Computed values

We ran r2SCAN on a neutral vacant Pd site (Va$_{\mathrm{Pd}}$) in Pd$_{2}$Ag$_{5}$ (C2/m) (supercell of 28 atoms) and found that its mean outward shift of the defect site's first shell of neighbours is -0.018 Å and its largest shift of a host atom is 0.030 Å.
We ran r2SCAN on a neutral vacant Cu site (Va$_{\mathrm{Cu}}$) (next to 4 Ag, 6 Cu and 2 Ti) in Ti$_{3}$AgCu$_{4}$ (Pmm2) (supercell of 32 atoms) and found that its mean outward shift of the defect site's first shell of neighbours is -0.010 Å and its largest shift of a host atom is 0.129 Å.
We ran PBEsol on a neutral Al vacancy in Hf3CrAl3Ge2 (P31m) (27-atom cell) and found that its mean outward shift of the defect site's first shell of neighbours is -0.092 Å and its largest shift of a host atom is 0.185 Å.
We ran r2SCAN on a neutral Ni vacancy (6-fold site) in CeNiZn (P-62m) (27-atom cell) and found that its mean outward shift of the defect site's first shell of neighbours is -0.091 Å and its largest shift of a host atom is 0.125 Å.
We ran PBEsol on a neutral vacant Er site (Va$_{\mathrm{Er}}$) in half-Heusler ErAuSn (supercell of 24 atoms) and found that its mean outward shift of the defect site's first shell of neighbours is -0.074 Å and its largest shift of a host atom is 0.074 Å.
When a neutral Co-on-Nb antisite (Co$_{\mathrm{Nb}}$) in NbCoTe$_{2}$ (P3m1) (supercell of 36 atoms) is calculated with r2SCAN+rVV10, the mean outward shift of the defect site's first shell of neighbours is 0.024 Å and the largest shift of a host atom is 0.087 Å.
We ran r2SCAN on a neutral Hf-on-Bi antisite in Hf6GaBi2 (P-62m) (27-atom cell) and found that its mean outward shift of the defect site's first shell of neighbours is -0.058 Å and its largest shift of a host atom is 0.202 Å.
When a neutral vacant Sc site (Va$_{\mathrm{Sc}}$) in Sc$_{2}$ZrGaN (P4/mmm) (supercell of 30 atoms) is calculated with r2SCAN, the mean outward shift of the defect site's first shell of neighbours is 0.010 Å and the largest shift of a host atom is 0.240 Å.
We ran r2SCAN on a neutral Se-on-Hg antisite in HgZn2Se2Te (P3m1) (24-atom cell) and found that its mean outward shift of the defect site's first shell of neighbours is -0.001 Å and its largest shift of a host atom is 0.553 Å.
When a neutral vacant Y site (Va$_{\mathrm{Y}}$) in Y$_{2}$RuCoSi$_{2}$ (P$\bar{4}$m2) (supercell of 24 atoms) is calculated with r2SCAN, the mean outward shift of the defect site's first shell of neighbours is -0.011 Å and the largest shift of a host atom is 0.100 Å.
We ran r2SCAN on a neutral vacant Al site (Va$_{\mathrm{Al}}$) (next to 3 Al and 2 Rh) in BaRhAl$_{6}$ (P4/mmm) (supercell of 32 atoms) and found that its mean outward shift of the defect site's first shell of neighbours is -0.054 Å and its largest shift of a host atom is 0.181 Å.
When a neutral Mn-on-Rh antisite (Mn$_{\mathrm{Rh}}$) in Hf$_{2}$MnRh (P4/mmm) (supercell of 32 atoms) is calculated with r2SCAN, the mean outward shift of the defect site's first shell of neighbours is -0.038 Å and the largest shift of a host atom is 0.038 Å.
We ran r2SCAN on a neutral vacant Sc site (Va$_{\mathrm{Sc}}$) in MgSc$_{2}$Pd$_{3}$ (P4/mmm) (supercell of 24 atoms) and found that its mean outward shift of the defect site's first shell of neighbours is -0.001 Å and its largest shift of a host atom is 0.188 Å.
When a neutral Hf vacancy in Be17Hf2 (R-3m) (38-atom cell) is calculated with r2SCAN, the mean outward shift of the defect site's first shell of neighbours is -0.002 Å and the largest shift of a host atom is 0.084 Å.
We ran r2SCAN+D3(BJ) on a neutral W vacancy (next to 3 Se and 3 Te) in W2SSe2Te (P3m1) (24-atom cell) and found that its mean outward shift of the defect site's first shell of neighbours is 0.003 Å and its largest shift of a host atom is 0.356 Å.
We ran HSE06 on a neutral vacant Ge site (Va$_{\mathrm{Ge}}$) (site 1 of 2) in LuGe$_{2}$TaO$_{8}$ (I$\bar{4}$) (supercell of 24 atoms) and found that its mean outward shift of the defect site's first shell of neighbours is 0.073 Å and its largest shift of a host atom is 0.138 Å.
We ran r2SCAN on a neutral vacant Y site (Va$_{\mathrm{Y}}$) in CaY$_{2}$Ag$_{6}$ (P6/mmm) (supercell of 27 atoms) and found that its mean outward shift of the defect site's first shell of neighbours is -0.057 Å and its largest shift of a host atom is 0.102 Å.
When a neutral vacant Ti site (Va$_{\mathrm{Ti}}$) (site 4 of 5) in Ti$_{5}$NbC$_{2}$N$_{4}$ (P3m1) (supercell of 48 atoms) is calculated with r2SCAN, the mean outward shift of the defect site's first shell of neighbours is 0.084 Å.
We ran r2SCAN on a neutral vacant Sn site (Va$_{\mathrm{Sn}}$) (site 2 of 3) in Sn$_{3}$Si$_{13}$ (R3m) (supercell of 48 atoms) and found that its mean outward shift of the defect site's first shell of neighbours is -0.570 Å and its largest shift of a host atom is 0.725 Å.
We ran r2SCAN on a neutral Pt vacancy (12-fold site) in Pt4Si (P4/nmm) (40-atom cell) and found that its mean outward shift of the defect site's first shell of neighbours is -0.026 Å and its largest shift of a host atom is 0.055 Å.
We ran r2SCAN on a neutral Hf vacancy in Hf6Zr2N (Fm-3m) (36-atom cell) and found that its mean outward shift of the defect site's first shell of neighbours is 0.074 Å and its largest shift of a host atom is 0.074 Å.
We ran r2SCAN on a neutral vacant N site (Va$_{\mathrm{N}}$) in Sc$_{4}$CN (P2/m) (supercell of 24 atoms) and found that its mean outward shift of the defect site's first shell of neighbours is 0.092 Å and its largest shift of a host atom is 0.106 Å.
When a neutral Ge-on-Sn antisite (Ge$_{\mathrm{Sn}}$) in Sn$_{2}$Ge$_{3}$ (I4$_{1}$) (supercell of 30 atoms) is calculated with r2SCAN, the mean outward shift of the defect site's first shell of neighbours is -0.133 Å and the largest shift of a host atom is 0.137 Å.
We ran r2SCAN on a neutral Ta-on-Li antisite (Ta$_{\mathrm{Li}}$) in LiTaCoAl (F$\bar{4}$3m) (supercell of 32 atoms) and found that its mean outward shift of the defect site's first shell of neighbours is 0.069 Å and its largest shift of a host atom is 0.075 Å.
We ran r2SCAN on a neutral Al-on-Ta antisite (Al$_{\mathrm{Ta}}$) in Ta$_{2}$CoAl$_{3}$ (R$\bar{3}$m) (supercell of 24 atoms) and found that its mean outward shift of the defect site's first shell of neighbours is 0.002 Å and its largest shift of a host atom is 0.143 Å.
When a neutral vacant Ta site (Va$_{\mathrm{Ta}}$) in Ti$_{4}$TaC$_{4}$ (I4/m) (supercell of 36 atoms) is calculated with r2SCAN, the mean outward shift of the defect site's first shell of neighbours is 0.091 Å and the largest shift of a host atom is 0.093 Å.
When a neutral Si-on-Zn antisite (Si$_{\mathrm{Zn}}$) in BaZn$_{2}$Si$_{2}$ (I4/mmm) (supercell of 25 atoms) is calculated with r2SCAN, the mean outward shift of the defect site's first shell of neighbours is -0.050 Å and the largest shift of a host atom is 0.067 Å.
We ran r2SCAN on a neutral Pb-on-Ca antisite (Pb$_{\mathrm{Ca}}$) in Sr$_{2}$CaPbSe$_{4}$ (P2/m) (supercell of 32 atoms) and found that its mean outward shift of the defect site's first shell of neighbours is 0.070 Å and its largest shift of a host atom is 0.072 Å.
When a neutral Cl vacancy (4-fold site) in CsPb2Cl5 (Immm) (32-atom cell) is calculated with r2SCAN, the mean outward shift of the defect site's first shell of neighbours is -0.465 Å and the largest shift of a host atom is 0.465 Å.
When a neutral vacant C site (Va$_{\mathrm{C}}$) (next to 1 Mo and 5 Zr) in Zr$_{3}$MoC$_{2}$N$_{2}$ (P1) (supercell of 32 atoms) is calculated with r2SCAN, the mean outward shift of the defect site's first shell of neighbours is 0.091 Å and the largest shift of a host atom is 0.186 Å.
We ran r2SCAN on a neutral As-on-Sn antisite (As$_{\mathrm{Sn}}$) in CdSnAs$_{2}$ (P$\bar{4}$m2) (supercell of 32 atoms) and found that its mean outward shift of the defect site's first shell of neighbours is -0.127 Å and its largest shift of a host atom is 0.127 Å.
We ran r2SCAN on a neutral La-on-Zr antisite (La$_{\mathrm{Zr}}$) in LaZr$_{2}$CrN$_{4}$ (P2$_{1}$/m) (supercell of 32 atoms) and found that its mean outward shift of the defect site's first shell of neighbours is 0.166 Å and its largest shift of a host atom is 0.224 Å.